Calculated properties

[r2SCAN with HSE06 band edges] Zn4P6ON12 (space group I-43m), C atom occupying a N lattice site: zero phonon line (hole capture at charge -1) = 2.47 eV, relaxation energy (hole capture at charge -1) = 0.73 eV, mean phonon energy (hole capture at charge -1) = 97 meV, lower bound on the Huang Rhys factor (hole capture at charge -1) = 7.6, classical barrier to nonradiative capture (hole capture at charge -1) = 1.03 eV, emission peak if radiative (hole capture at charge -1) = 1.74 eV
[r2SCAN with HSE06 band edges] Bi2(SeO3)2(SeO4) (space group C2/c), Cl atom occupying an O lattice site, 8f lattice site located at 0.21, 0.4, 0.02: zero phonon line (electron capture at charge +1) = 2.51 eV, relaxation energy (electron capture at charge +1) = 1.54 eV, mean phonon energy (electron capture at charge +1) = 39 meV, classical barrier to nonradiative capture (electron capture at charge +1) = 0.15 eV, emission peak if radiative (electron capture at charge +1) = 0.97 eV, emission width at 300 K (electron capture at charge +1) = 0.72 eV